compound, symmetry, method, result
HfNiPdAl, "P6_3mc, hexagonal", r2SCAN, "bare Drude plasma energy 4.52 eV; minimum principal-axis bare plasma energy ħω_p,min 3.55 eV; lowest plasmon frequency 14.28 eV; solar energy absorption of an opaque layer 48 %; VLT (10 nm film) 36 %; spectral width of the hyperbolic regime 0.00 eV"
Mg2RhGe2, "P4/mbm, tetragonal", r2SCAN, interband part of Im ε(ω) at a photon energy of 0.5 eV 7.0; interband part of Im ε(ω) at a photon energy of 0.75 eV 5.6; interband part of Im ε(ω) at a photon energy of 1 eV 6.6; interband part of Im ε(ω) at a photon energy of 1.25 eV 11; interband part of Im ε(ω) at a photon energy of 1.5 eV 17; interband part of Im ε(ω) at a photon energy of 2 eV 16